First-principles data

Task: estimate the ωB97M-V//ωB97X-D3(BJ) result for the gas-phase unimolecular decomposition of the AsHF cation to AsF + H⁺ (remark: not checked against measurements).
Answer: dissociation energy at 0 K 7.06 eV

Task: estimate the rev-vdW-DF2 result for Cr(CO)<sub>6</sub> on clean Co(0001) (coverage 1.19 per nm², intact).
Answer: shortest bond from adsorbate C to surface Co 1.85 Å

Q: What does optB86b-vdW on r2SCAN geometries give for magnesium diffusing by the vacancy mechanism in WC [P-6m2] (on W's site, paired with a vacancy of W) (remark: not checked against measurements; may not be converged with the cell's size)?
A: The solute-vacancy binding energy (positive if they attract) is 0.66 eV.

Q: What does transition-state theory on HSE06-D3(BJ)//r2SCAN+rVV10 give for the reaction Mo(CO)5* + H2 → Mo(CO)5(H2) (which leaves the surface) on OH-terminated amorphous Ta2O5 (4.7 groups/nm²) with Mo(CO)5* from Mo(CO)6 adsorption (CO given off as the byproduct) (surface cell area 1.27 nm², p = 10 Pa) (remark: not checked against measurements; one patch of a glass that a learned potential made; the slab has a lower form)?
A: The log10 of the net rate per site in s⁻¹, ignoring competing reactions (150 °C) is -3.6, the log10 of the net rate per site in s⁻¹, ignoring competing reactions (250 °C) is -1.6, the log10 of the net rate per site in s⁻¹, ignoring competing reactions (350 °C) is -0.5 and the log10 of the net rate per site in s⁻¹, ignoring competing reactions (450 °C) is 0.3.

Task: estimate the PBEsol ΔSCF on r2SCAN+rVV10 geometries result for an N atom (bonded to 2 C and Si, and to Si of the surface) of intact adsorbed SiH3(NMe2) on bare Si(100), with buckled dimers (p(2×2)) (coverage 0.85 per nm²) (remark: not checked against measurements; at best metastable, as a reacted form is lower).
Answer: core-level N 1s binding-energy shift (relative to N bonded to 2 C and Si in gaseous SiH3(NMe2)) 0.66 eV

Task: estimate the DD-r2SCAN result for a gallium substitutional on silicon (Ga<sub>Si</sub>) in 4H-SiC (on the hexagonal site of Si, net spin 1 μB at charge 0 and 0 μB at charge -1).
Answer: mass-weighted displacement ΔQ between the charge states (0/-1) 0.81 amu^½ Å and largest displacement of an atom between the charge states (0/-1) 0.07 Å

Task: estimate the LAK on r2SCAN geometries result for a Ga atom (neighbours O at 1.83, 1.88, 1.97, 2.01 and 2.04 Å; H at 2.05 Å; nearest metal Ga at 2.98 Å; 2.03 Å from the defect) at an O vacancy holding one H (charge 0; as H on metal; the missing O was bonded to 3 Ga; nearest metals Ga at 1.8 Å, Ga at 2.0 Å, Ga at 2.7 Å, Ga at 3.1 Å and Ga at 3.4 Å) in amorphous In-Ga oxide (In:Ga = 1:5) (remark: a learned potential made the glass; this form is never the stable one in HSE06).
Answer: net s spin on the atom (in its PAW sphere) 0.005 electrons, net p spin on the atom (in its PAW sphere) 0.005 electrons and net d spin on the atom (in its PAW sphere) 0.002 electrons

Q: What does rev-vdW-DF2 give for an ordered monolayer of the carboxylic acid C9H18O2 (R-COOH → RCOO* + H*, R = octyl, H* on a surface anion) on bare monoclinic HfO2(-111) (4.58 molecules per nm², 2 per cell)?
A: The number of gauche bonds in the tails is 0 per cell, the mean number of bonds to the surface is 1.5 per molecule and the mean bond length from the molecule's O to the surface's Hf is 2.18 Å.

Task: estimate the LAK on r2SCAN geometries result for an O atom (bonded to 1 In, 1 Ga and 1 Zn; 3.00 Å from the defect) at an O vacancy holding two H (charge +2; as one H on metal and a hydroxyl; the missing O was bonded to 1 In and 3 Zn; nearest metals Zn at 1.9 Å, In at 1.9 Å, Zn at 2.0 Å, Zn at 3.1 Å and Zn at 3.2 Å) in underdense amorphous InGaZnO<sub>4</sub> of density 4.75 g/cm³ (remark: such values missed their lab check; a learned potential made the glass).
Answer: quadrupole coupling C_Q of ¹⁷O 4.12 MHz

Task: estimate the hybrid DFT (HSE06) result for a titanium substitutional on germanium (Ti<sub>Ge</sub>) in cristobalite-like GeSe<sub>2</sub> [I-42d] (remark: this method missed its lab check on levels).
Answer: emission width at 300 K (hole capture at charge -1) 0.26 eV

Q: What does r2SCAN ΔSCF on r2SCAN+rVV10 geometries give for a C atom (in C2H7O3Si; bonded to 3 H and O; one of 2 alike) of the adsorbed product of the step O-Si(nPr)(OMe)2* + H2O → O-Si(OH)(OMe)2* + C3H8 (earlier: Si(nPr)(OMe)3 binds at O-H and loses OMe as MeOH) on low-cristobalite SiO<sub>2</sub> (101) facet terminated by single silanols at 4.9/nm² (coverage 0.61 per nm²) (remark: its lab check passed, but had no case like this; the product may have lower forms)?
A: The core-level C 1s binding energy (from the vacuum level of the adsorbate-free surface, calibrated to one measured line) is 292.12 eV.

Q: What does r2SCAN + Boltzmann transport with a constant mean free path give for YPtSn [Pnma] (r2SCAN structure, axes b < a < c) (remark: this method missed its lab check; a component's sign depends on the scattering that is assumed; so anisotropic that a polycrystal's value can lie far from the mean)?
A: The ordinary weak-field Hall coefficient at 295 K (negative if electron-like) (field along a) is 5.91 ×10⁻¹⁰ m³/C, the ordinary weak-field Hall coefficient at 295 K (negative if electron-like) (field along b) is -2.21 ×10⁻¹⁰ m³/C, the ordinary weak-field Hall coefficient at 295 K (negative if electron-like) (field along c) is 3.05 ×10⁻¹⁰ m³/C and the ordinary weak-field Hall coefficient at 295 K (negative if electron-like) (averaged over directions) is 2.25 ×10⁻¹⁰ m³/C.

Q: What does LAK on r2SCAN geometries give for a Zn atom (bonded to 5 O; 2.98 Å from the defect) at an O vacancy holding two H (charge 0; as two H on metals; the missing O was bonded to 2 Ga and 2 Zn; nearest metals Ga at 1.9 Å, Zn at 2.3 Å, Zn at 2.7 Å, Zn at 3.0 Å and Ga at 3.0 Å) in amorphous GaZnO_x (Ga/Zn = 1/1) (remark: such values missed their lab check; a learned potential made the glass)?
A: The quadrupole coupling C_Q of ⁶⁷Zn is -15.9 MHz.

Task: estimate the binary-encounter-Bethe (BEB) theory on Hartree-Fock orbitals with an ωB97M-V threshold result for gaseous TeOBr (name: bromooxotellurium) (remark: not checked against measurements).
Answer: total electron-impact ionization cross section at 10 eV 0.0999 Å², total electron-impact ionization cross section at 12 eV 0.527 Å², total electron-impact ionization cross section at 15 eV 1.92 Å², total electron-impact ionization cross section at 20 eV 4.19 Å², total electron-impact ionization cross section at 30 eV 7.05 Å² and total electron-impact ionization cross section at 50 eV 9.13 Å²

Task: estimate the transition-state theory on optB88-vdW//r2SCAN+rVV10 result for the reaction NiCp2 → C10H9Ni* + H* (by C-H scission; NiCp2 = bis(cyclopentadienyl)nickel) on bare Ru(0001) surface (1.01 nm² cell, gas at 10 Pa) (remark: r2SCAN+rVV10 missed its lab check on sticking probabilities; crowded by its periodic images; the adsorbed molecule has a nearly broken bond).
Answer: Arrhenius activation energy of the reaction from the adsorbed state (250 °C) 0.20 eV and log10 of the rate constant of the reaction from the adsorbed state in s⁻¹ (250 °C) 10.3

Q: What does transition-state theory on r2SCAN-D4//PBE0-D3(BJ) give for the gas-phase reaction Si3H8 + H2O → SiH2(SiH3)(OH) + SiH4 (remark: not checked against measurements; the barrier from the reactants' complex may be much higher)?
A: The log10 of the rate per molecule in s⁻¹ under 100 Pa of the co-reactant (200 °C) is -13.8, the log10 of the rate per molecule in s⁻¹ under 100 Pa of the co-reactant (300 °C) is -10.9 and the log10 of the rate per molecule in s⁻¹ under 100 Pa of the co-reactant (400 °C) is -8.8.

Task: estimate the B2GP-PLYP-D3(BJ)//ωB97X-D3(BJ) result for the gas-phase ion-pair formation e⁻ + TaF5(NHMe2) → TaF4(NHMe2)⁺ + F⁻ + e⁻ (remark: not checked against measurements).
Answer: thermochemical threshold energy at 0 K 9.16 eV

Task: estimate the DLPNO-CCSD(T)/CBS//B3LYP-D4 plus ωB97M-V/SMD solvation result for the aqueous reaction with reactants H<sub>2</sub>O and Si(OH)(AsH<sub>2</sub>)(SiH<sub>3</sub>)<sub>2</sub> and products Si(OH)<sub>2</sub>(AsH<sub>2</sub>)(SiH<sub>3</sub>) and SiH<sub>4</sub> (undissociated molecules at 1 mol/L in pure water, no explicit solvent) (remark: checked against only a few measurements).
Answer: Gibbs energy of reaction at 25 °C -98.9 kJ/mol

Task: estimate the PBEsol + harmonic transition-state theory on rescaled r2SCAN geometries and vibrations result for argon hopping between interstitial positions in Cu [Fm-3m] (at rest Ar takes a site of Cu and pushes that atom out) (remark: not checked against measurements; the small cell strains the interstitial, raising its energy; the small cell strains the saddle, raising its energy; most of the impurity would be trapped at vacancies, so a measured diffusivity would be lower; reaching this path from the most stable site may cost more).
Answer: log10 of the diffusivity in m²/s (100 °C) -12.0, log10 of the diffusivity in m²/s (400 °C) -10.2, log10 of the diffusivity in m²/s (800 °C) -9.2, activation energy of diffusion (Arrhenius slope at 400 °C) 0.32 eV and log10 of the diffusion prefactor D0 in m²/s (400 °C) -7.8

Task: estimate the DFT (r2SCAN) result for an O atom (bonded to 3 In and 1 Zn; to 4 In and 1 Zn without the defect; 3.54 Å from the defect) at an O vacancy (charge 0; the missing O was bonded to 4 In; nearest metals In at 1.5 Å, In at 2.1 Å, In at 2.2 Å, In at 2.6 Å and Zn at 3.7 Å) in amorphous In-Ga-Zn-O (In:Ga:Zn = 5:1:6) (remark: such values missed their lab check; a learned potential made the glass).
Answer: quadrupole coupling C_Q of ¹⁷O 1.76 MHz and field-gradient asymmetry η 0.13

Q: What does rev-vdW-DF2//r2SCAN+rVV10 give for the etch reaction InF3(s) + 3 Hacac(g) → In(acac)3(g) + 3 HF(g) of InF<sub>3</sub>(s) [R-3c] (remark: only r2SCAN+rVV10 has a lab check's verdict)?
A: The overall reaction energy per atom removed is 1.67 eV.

Task: estimate the DFT (r2SCAN) result for a gold substitutional on magnesium (Au<sub>Mg</sub>) in MgO (charge -1).
Answer: distance from Au to O (the 6 nearest O) 2.34 Å and stretching force constant between Au and O (the 6 nearest O) 4.6 eV/Å²

Q: What does DFT (r2SCAN) give for the bcc Mo(110) / L12 Ni3Si(111) junction (listed from the bottom up, matched at 12:4 surface cells, strained by up to 2.5%, each crystal's close-packed rows turned from the last one's by 7°) (remark: an idealized interface)?
A: The interlayer spacing (between the lower Mo and the upper Ni3Si) is 2.21 Å, the shortest Mo-Si distance (between the lower Mo and the upper Ni3Si) is 2.57 Å and the shortest Mo-Ni distance (between the lower Mo and the upper Ni3Si) is 2.52 Å.

Q: What does PBE0-D3(BJ)//ωB97X-D3(BJ) give for the gas-phase dissociative electron attachment e⁻ + CoMe → Co + CH3⁻ (remark: not checked against measurements; the double hybrid and the other functionals disagree)?
A: The thermochemical threshold energy at 0 K is 2.42 eV.